DFT results

Compound & Symmetry & Theory & Result \\
\hline
Cu$_4$HgF$_{12}$ & Immm & r2SCAN meta-GGA & principal component of the electric field gradient at the mercury site 15.1 ×10²¹ V/m²; EFG asymmetry parameter η at the Hg site 0.19 \\
BaSrAu & Pbca & r2SCAN meta-GGA & principal component of the electric field gradient at the gold site -8.00 ×10²¹ V/m²; EFG asymmetry parameter η at the Au site 0.52; unsigned quadrupole coupling constant (QCC) of Au 106 MHz; frequency of the uppermost Au NQR line 55.3 MHz \\
Ag$_7$Au$_3$Zn & P3m1 & r2SCAN meta-GGA & principal component of the electric field gradient at the gold site -12.3 ×10²¹ V/m²; EFG asymmetry parameter η at the Au site 0.83; unsigned quadrupole coupling constant (QCC) of Au 162 MHz; frequency of the uppermost Au NQR line 90.1 MHz \\
SrCa$_2$HgF$_8$ & Pmmm & r2SCAN meta-GGA & principal component of the electric field gradient at the mercury site -2.79 ×10²¹ V/m²; EFG asymmetry parameter η at the Hg site 0.62; unsigned quadrupole coupling constant (QCC) of Hg 26.1 MHz; frequency of the uppermost Hg NQR line 13.9 MHz \\
VCrPt$_2$ & Cmmm & r2SCAN meta-GGA & principal component of the electric field gradient at the vanadium site -0.35 ×10²¹ V/m²; EFG asymmetry parameter η at the V site 0.74; unsigned quadrupole coupling constant (QCC) of V 0.443 MHz; frequency of the uppermost V NQR line 0.089 MHz; EFG asymmetry parameter η at the Cr site 0.68 \\
Y4Au2In5 & P2/m & r2SCAN meta-GGA & principal component of the electric field gradient at the gold site 23.3 ×10²¹ V/m²; EFG asymmetry parameter η at the Au site 0.63; unsigned quadrupole coupling constant (QCC) of Au 308 MHz; frequency of the uppermost Au NQR line 164 MHz \\
CaPtGe & Imm2 & r2SCAN meta-GGA & principal component of the electric field gradient at the platinum site 24.6 ×10²¹ V/m²; EFG asymmetry parameter η at the Pt site 0.03 \\
CaFeSi & Cmme & r2SCAN+rVV10 & principal component of the electric field gradient at the calcium site 0.13 ×10²¹ V/m²; EFG asymmetry parameter η at the Ca site 0.41; EFG asymmetry parameter η at the Fe site 0.72 \\
SrAuIn$_3$ & I4mm & r2SCAN meta-GGA & principal component of the electric field gradient at the gold site -9.32 ×10²¹ V/m²; EFG asymmetry parameter η at the Au site 0.00 \\
HgBiSb & C2/m & r2SCAN+rVV10 & principal component of the electric field gradient at the mercury site -26.0 ×10²¹ V/m²; EFG asymmetry parameter η at the Hg site 0.05; unsigned quadrupole coupling constant (QCC) of Hg 244 MHz; frequency of the uppermost Hg NQR line 122 MHz \\
Cs$_2$Au$_2$Se$_3$ & C2/c & r2SCAN+rVV10 & principal component of the electric field gradient at the gold site -51.1 ×10²¹ V/m²; EFG asymmetry parameter η at the Au site 0.07 \\
LaIrGe$_3$ & I4mm & r2SCAN meta-GGA & principal component of the electric field gradient at the iridium site -10.9 ×10²¹ V/m²; EFG asymmetry parameter η at the Ir site 0.00 \\
Ba$_2$Au$_2$In & C2/c & r2SCAN meta-GGA & principal component of the electric field gradient at the gold site 34.0 ×10²¹ V/m²; EFG asymmetry parameter η at the Au site 0.26 \\
ordered NaHg$_{0.5}$Cd$_{0.5}$F$_4$ & P$\bar{1}$ & r2SCAN meta-GGA & principal component of the electric field gradient at the mercury site -10.3 ×10²¹ V/m²; EFG asymmetry parameter η at the Hg site 0.71 \\
ErAuSn & P6$_3$mc & r2SCAN meta-GGA & principal component of the electric field gradient at the gold site 2.81 ×10²¹ V/m²; EFG asymmetry parameter η at the Au site 0.00; unsigned quadrupole coupling constant (QCC) of Au 37.1 MHz; frequency of the uppermost Au NQR line 18.6 MHz \\
Ni2AuSe4 & P-1 & r2SCAN meta-GGA & principal component of the electric field gradient at the gold site 28.0 ×10²¹ V/m²; EFG asymmetry parameter η at the Au site 0.32 \\